Calculated properties

1. Sr3Ga11 (Immm): r2SCAN meta-GGA DOS at EF 0.33 per eV per atom
2. orthorhombic Pd3Nd2Ge5 (Ibam, #72): r2SCAN meta-GGA DOS at EF 0.29 per eV per atom
3. rhombohedral Al7Au2Mg3 (R-3m, #166): r2SCAN meta-GGA DOS at EF 0.30 per eV per atom
4. orthorhombic Zn3Co2Y (Imma, #74): r2SCAN meta-GGA DOS at EF 0.44 per eV per atom
5. rhombohedral Ir3CoY2 (R-3m, #166): r2SCAN meta-GGA DOS at EF 0.53 per eV per atom
6. Sc4Ni3Cu2 (C2/m): r2SCAN meta-GGA DOS at EF 0.70 per eV per atom
7. tetragonal Al3Ru4B2 (P4/mmm, #123): r2SCAN meta-GGA DOS at EF 0.25 per eV per atom
8. orthorhombic Ga9Zn2Mg3 (Immm, #71): r2SCAN meta-GGA DOS at EF 0.32 per eV per atom
9. trigonal TaAl2Sr3O9 (P-3m1, #164): r2SCAN meta-GGA DOS at EF 0.22 per eV per atom
10. hexagonal InPdYb (P-62m, #189): r2SCAN meta-GGA DOS at EF 0.94 per eV per atom
11. Mg3Ag4Ga4 (C2/m): r2SCAN meta-GGA DOS at EF 0.31 per eV per atom
12. WMo2Fe (Cmmm): r2SCAN meta-GGA DOS at EF 0.51 per eV per atom